First-principles data

1. Sr5Zn5Ga2 [C2/m, no. 12]: r2SCAN plasma frequency 3.17 eV, Fermi-surface rms average of v_F 4.02 ×10⁵ m/s, ρ_0λ product 20.9 ×10⁻¹⁶ Ω m², smallest intraband plasma frequency 3.11 eV, maximum plasma frequency 3.23 eV, ρλ product along the best axis 18.9 ×10⁻¹⁶ Ω m²
2. CuV3O8 [Cm, no. 8]: r2SCAN plasma frequency 0.81 eV, Fermi-surface rms average of v_F 0.86 ×10⁵ m/s, ρ_0λ product 75.2 ×10⁻¹⁶ Ω m², smallest intraband plasma frequency 0.33 eV, maximum plasma frequency 1.28 eV, ρλ product along the best axis 33.9 ×10⁻¹⁶ Ω m²